First-principles data

- Sb2Te3(0001) [R-3m] covered by CdSe(0001)A [P63mc]: r2SCAN+rVV10 with HSE06 band edges valence offset (film less substrate) -0.443 eV, conduction offset (film less substrate) 0.803 eV
- Cu2O(111) [Pn-3m] covered by ZnGa2O4(111) [Fd-3m], lattice match 2: r2SCAN+rVV10 with HSE06 band edges valence offset (film less substrate) -1.57 eV, conduction offset (film less substrate) 0.901 eV
- R-3m Ba2PCl(10-14) on P63/mmc BaNiO3(11-20), fit 2: r2SCAN+rVV10 with HSE06 band edges valence offset (film less substrate) 2.00 eV, conduction offset (film less substrate) 0.614 eV
- InP(111)A [F-43m] covered by SrZn2As2(0001) [P-3m1], lattice match 2: r2SCAN+rVV10 with HSE06 band edges valence offset (film less substrate) 0.673 eV, conduction offset (film less substrate) 0.378 eV
- NaHoS2(10-14) [R-3m] covered by Ag2SO4(011) [Fddd]: r2SCAN+rVV10 with HSE06 band edges (remark: 4f levels left out) valence offset (film less substrate) -0.652 eV, conduction offset (film less substrate) -0.600 eV
- Si(111) [Fd-3m] covered by InSe(0001) [R3m], lattice match 2: r2SCAN+rVV10 with HSE06 band edges valence offset (film less substrate) 0.512 eV, conduction offset (film less substrate) 0.520 eV
- P21/m PbTi3O7(001) on R-3m Sb2Te3(0001): r2SCAN+rVV10 with HSE06 band edges valence offset (film less substrate) -2.12 eV, conduction offset (film less substrate) 0.955 eV
- P21/m HfS3(001) on Pnnm PtO2(010): r2SCAN+rVV10 with HSE06 band edges valence offset (film less substrate) 0.915 eV, conduction offset (film less substrate) 0.739 eV
- AlP(110) [F-43m] covered by RbNdSe2(10-14) [R-3m]: r2SCAN+rVV10 with HSE06 band edges (remark: 4f levels left out) valence offset (film less substrate) 0.198 eV, conduction offset (film less substrate) 0.442 eV
- TaON(100) [P21/c] covered by Ca2Ge(001) [Pnma]: r2SCAN+rVV10 with HSE06 band edges valence offset (film less substrate) 2.69 eV, conduction offset (film less substrate) 0.308 eV
- SnO2(110) [P42/mnm] covered by ZrS2(0001) [P-3m1], lattice match 2: r2SCAN+rVV10 with HSE06 band edges valence offset (film less substrate) 1.87 eV, conduction offset (film less substrate) 0.685 eV
- La2TiO5(100) [Pnma] covered by KZnF3(110) [Pm-3m]: r2SCAN+rVV10 with HSE06 band edges valence offset (film less substrate) -1.40 eV, conduction offset (film less substrate) -0.119 eV